Calculated properties

With r²SCAN+rVV10, we obtain for the reaction Si-O + HCl → Si-Cl + H-O of one molecule with one Si-O bond in borophosphosilicate glass with three B and two P to 14 Si (modelled as Si28B6P4O75) (at one 1.62 Å bond picked for a low transition state, with the attacked Si bonded to 4 O, and the leaving O to 2 Si at an angle of 137° to the bond) (remark: the glass is a bond-switching model; rough, as the saddle's unstable mode wasn't resolved; a higher saddle may lie on the way) a zero-point energy (ZPE) contribution to the transition state energy, referenced to the isolated molecule and the empty glass of 0.10 eV. Calculations on a defect pair of B replacing C and a missing Si atom (B(C)–v(Si)) in 4H-SiC (on the hexagonal site of Si and the quasi-cubic site of C, net spin 1 μB at charge +2 and 0 μB at charge +1, in a metastable form at charge +1) with DD-r²SCAN (remark: it has rearranged away from the named sites; a lower state was found; one charge is never the lowest (negative U); the same atoms are lower as another defect; such values missed their lab check) yield a reorganization energy in charge state +2, from the optimized geometry of charge state +1 of 0.33 eV, a Huang-Rhys parameter for charge state +2, from the relaxed geometry of charge state +1 of 5.2, an effective vibrational quantum ħΩ at charge +2 along the generalized coordinate Q between charge states +2 and +1 of 54 meV, a reorganization energy in charge state +1, from the optimized geometry of charge state +2 of 0.39 eV, a Huang-Rhys parameter for charge state +1, from the relaxed geometry of charge state +2 of 6.1 and an effective vibrational quantum ħΩ at charge +1 along the generalized coordinate Q between charge states +2 and +1 of 57 meV. With LAK on r²SCAN geometries, we obtain for heavily doped InGaZnO4 (R3m) in which 1.4×10²¹ vanadium atoms per cm³ replace 11.1% of the zinc atoms (crystal with Ga and Zn in separate layers, periodic array of neutral dopants, at the undoped r2SCAN lattice, no spin-orbit coupling) (remark: the same calculation in HSE06 missed its lab check) a Burstein–Moss shift of the undoped host at the same electron concentration in the rigid-band approximation of 1.323 eV, an optical effective mass of the undoped host in the rigid-band approximation at the same electron concentration of 0.466 m_0 and an unscreened free-carrier plasma energy from rigid filling of the undoped host's conduction bands to the same electron concentration of 2.01 eV. Calculations on Pd replacing Al (Pd(Al)) in tetragonal Al2SbAs (space group P-4m2, #115) (an ordered alloy) with r²SCAN+rVV10 yield a nearest-neighbor Pd-As distance (charge state +1) of 2.44 Å, a Pd dopant offset from the lattice site at q = +1 of 0.35 Å, a nearest-neighbor Pd-As distance (charge state 0) of 2.48 Å and a Pd dopant offset from the lattice site at q = 0 of 0.25 Å. With r²SCAN molecular dynamics, we obtain for the recoil ejection of In from the surface of bare bixbyite In2O3(111) (kick along the outward normal to the In atom, which has 5 In-O bonds to the surface and lies 0.87 Å below the highest atom, 1.78 nm² cell at 0 K, one trajectory after a recoil of 15.89 eV) a force on indium directed back towards the surface at 90.52 fs of 1.57 eV/Å, a force on indium directed back towards the surface at 108.52 fs of 1.16 eV/Å, a force on indium directed back towards the surface at 126.52 fs of 0.88 eV/Å, a force on indium directed back towards the surface at 147.52 fs of 0.68 eV/Å and a force on indium directed back towards the surface at 168.52 fs of 0.54 eV/Å. Calculations on Ge replacing Y (Ge(Y)) in cubic Y2O3 (space group Ia-3, #206) (on the Y site with 6 O neighbours at a mean 2.28 Å, net spin 0 μB at charge +1 and 1 μB at charge 0) with r²SCAN (remark: one charge is never the lowest (negative U); such values missed their lab check) yield a reorganization energy in charge state +1, from the optimized geometry of charge state 0 of 2.27 eV. With r²SCAN+rVV10, we obtain for Hf(NEtMe)4 adsorbed on bare Ti(0001) (coverage 0.64 per nm², reacted: split into HfC12H30N4 (on Ti) and 2 × H (on Ti), 3 C-H bonds opened and 1 Hf-H and 1 Hf-C bonds formed) (remark: this method missed its lab check; the slab's magnetism is unchecked; the slab's magnetism is probably much exaggerated; other products may be lower) a reactive chemisorption energy, gas-phase reference (negative = exothermic) of -6.74 eV. Calculations on C replacing Ga (C(Ga)) in cubic Ga3AlP4 (space group P-43m, #215) (an ordered alloy) with r²SCAN with HSE06 band edges (remark: this method missed its lab check) yield a highest stable charge q of 1 e and a lower end of the stable charge-state range of -1 e.